Computed values

LDA predicts that HfTiZn2 (Fm-3m) has an average volume per atom of 15.6 Å³/atom.